First-principles data

Crystal  Space group  Case  Theory  Remark  Result  lab value
rhombohedral K2SrBe2F8  R-3m, #166  substitutional Li impurity at the Be site (Li_Be), 1 out of 8  MACE-MPA-0 (machine-learned potential)  -  substitutional energy 2.8 eV  -
Y3Mn2Ge7  Cmmm  -  DFT (LDA)  doubtful: it includes the strain energy of another functional's geometry  heat of formation -0.5 eV atom⁻¹  -
Zr6GaAl  P-6m2  neutral Ga-on-Zr antisite (site 1 of 2), 48-atom cell  DFT (PBEsol)  -  density of electronic states g(E) within roughly 0.4 eV on either side of the Fermi level 0.875 states/eV per atom  -
tetragonal Ca2Ir4NiP3  P-4m2, #115  neutral Ca vacancy (V_Ca), 30-atom simulation cell  hybrid DFT (HSE06)  -  density of electronic states g(E) within roughly 0.4 eV on either side of the Fermi level 0.412 states/eV per atom  -
orthorhombic Ba2HgIn  Immm, #71  -  hybrid DFT (HSE06)  -  density of electronic states g(E) within roughly 0.4 eV on either side of the Fermi level 0.677 states/eV per atom  -
hexagonal ZrO  P-62m  K substituting for Zr (6-fold site), 1 in 18  DFT (r2SCAN)  -  density of electronic states g(E) within roughly 0.4 eV on either side of the Fermi level 0.243 states/eV per atom  -
orthorhombic Hf2ZrN (100) surface  Cmmm, #65  film thickness 4.8 Å  DFT (r2SCAN)  -  work function Φ 4.0 eV  -
cubic dicesium uranium hexabromide  Fm-3m, #225  -  hybrid DFT (HSE06)  doubtful  density of electronic states g(E) within roughly 0.4 eV on either side of the Fermi level 0.468 states/eV per atom; spin polarization P close to the Fermi level 100 %  -
Rh6Al2B  Fm-3m  -  DFT (r2SCAN)  -  density of electronic states g(E) within roughly 0.2 eV on either side of the Fermi level 0.665 states/eV per atom  -
orthorhombic osmium disilicide  Cmce, #64  substitutional Ru impurity at the Os site (Ru_Os) (site 2 of 2), 1 out of 8  DFT (r2SCAN)  -  computed max. energy gap near EF 1.125 eV; computed energy gap between occupied and unoccupied states 1.125 eV  undoped OsSi2 (orthorhombic, Cmce): band gap = 1.4 eV
InSb  P3m1  Ge substituting for Sb, 1 in 18  SCAN+rVV10  doubtful: the cell isn't fully relaxed  substitutional energy 0.7 eV  -
hexagonal SrNb6Sn6  P6/mmm, #191  neutral Sr on the Sn site (Sr_Sn) (site 3 of 3), vs. pure elements, 26 atoms/cell  DFT (PBEsol)  -  defect formation enthalpy ΔHf 1.2 eV  -
monoclinic Co5Cu  Pm, #6  -  OFR2  -  density of electronic states g(E) within roughly 0.4 eV on either side of the Fermi level 0.843 states/eV per atom; spin polarization P close to the Fermi level -63.08 %; largest single-site spin moment (m_max) 1.718 μB  -
tetragonal TbIrSi3  I4mm, #107  substitutional Bi impurity at the Si site (Bi_Si) (5-fold site), 1 out of 15  DFT (PBEsol)  -  cell length a 4.211 Å; lattice constant c 9.837 Å; mean dopant-site bond length (CN = 5) 2.790 Å; volume change per atom 3.977 %  -
tetragonal MgCu2Zn4  I4/mmm, #139  -  r2SCAN+rVV10  -  density of electronic states g(E) within roughly 0.4 eV on either side of the Fermi level 0.281 states/eV per atom  -
monoclinic Ca2LaTaO6 (010) surface  C2/m, #12  film thickness 11.7 Å  SevenNet-0 (machine-learned potential)  -  γ_surf 0.8 J/m^2  -
Fe2Co3  P-6m2  -  DFT (r2SCAN)  -  density of electronic states g(E) within roughly 0.4 eV on either side of the Fermi level 0.952 states/eV per atom; spin polarization P close to the Fermi level -73.06 %; largest single-site spin moment (m_max) 2.605 μB  -
trigonal Ca2Pd6Sn  P-3m1, #164  -  DFT (PBEsol)  -  volume 19 Å³ per atom  -
cubic EuPt4In  F-43m, #216  substitutional La impurity at the Eu site (La_Eu), 1 out of 4  DFT (PBEsol)  -  cell length a 7.595 Å; mean dopant-site bond length (CN = 16) 3.206 Å; volume change per atom 0.623 %  -
tetragonal Pb3SnSe4  P4/mmm, #123  -  SCAN+rVV10  doubtful: the gap is so narrow that the bands may be crossed or inverted  computed energy gap 0.0 eV  -
MgZn3STe3  Amm2  -  DFT (r2SCAN)  -  cell length a 4.262 Å; cell length b 8.530 Å; lattice constant c 12.07 Å  -
Nb3Rh  Pm-3n  -  BEEF-vdW  -  density of electronic states g(E) within roughly 0.4 eV on either side of the Fermi level 0.963 states/eV per atom  -
tetragonal La2Zn3MnGe4  P-4m2, #115  neutral interstitial Mn (Mn_i), vs. pure elements, 30 atoms/cell  hybrid DFT (HSE06)  doubtful: it includes the strain energy of another functional's geometry  defect formation enthalpy ΔHf 3.2 eV  -
monoclinic calcium dioxide  C2/c, #15  substitutional Y impurity at the Ca site (Y_Ca), 12.5% Y-doped  SOGGA  -  total spin moment per cell 0.998 μB; largest single-site spin moment (m_max) 0.200 μB  -
orthorhombic gadolinium tritelluride  Cmcm, #63  2D sheet, layer number N = 1  r2SCAN+D3(BJ)  -  work function Φ 5.1 eV  -
trigonal NiCu5Al4  P3m1, #156  substitutional Si impurity at the Al site (Si_Al) (site 1 of 4), 6.25% Si-doped  DFT (r2SCAN)  doubtful: differences from other cells or methods may come from unequal k-meshes, smearings or other settings  density of electronic states g(E) within roughly 0.4 eV on either side of the Fermi level 0.421 states/eV per atom  -
cubic HfRh3B  Pm-3m, #221  substitutional Sc impurity at the Hf site (Sc_Hf), 1 out of 7  MACE-MPA-0+D3(BJ) (machine-learned potential)  -  substitutional energy -0.1 eV  -
Cr2Pd3Pt5  Pm  -  r2SCAN+SOC  not the ground state  density of electronic states g(E) within roughly 0.4 eV on either side of the Fermi level 1.131 states/eV per atom; largest single-site spin moment (m_max) 3.350 μB; largest magnitude of the atomic orbital moment μL 0.101 μB  -
hexagonal TiNb2Zn6  P6/mmm, #191  neutral Ti on the Nb site (Ti_Nb), 27-atom simulation cell  vdW-DF-cx  -  density of electronic states g(E) within roughly 0.4 eV on either side of the Fermi level 0.666 states/eV per atom  -
tetragonal ZrAuGa2  P4/mmm, #123  neutral Ga vacancy (V_Ga), 32-atom simulation cell  DFT (r2SCAN)  -  density of electronic states g(E) within roughly 0.4 eV on either side of the Fermi level 0.419 states/eV per atom  -
monoclinic Nb5AlSn2  C2/c, #15  substitutional Zr impurity at the Nb site (Zr_Nb) (15-fold site), 1 out of 20  DFT (PBEsol)  doubtful: the cells may differ in a second way, such as a distortion that only some of them made, so their differences needn't come from the stated change  density of electronic states g(E) within roughly 0.4 eV on either side of the Fermi level 0.648 states/eV per atom  -
tetragonal Nb4CrN5 (100) surface  I4/m, #87  film thickness 10.3 Å  DFT (r2SCAN)  -  net spin moment 0.4 μ_B/atom  -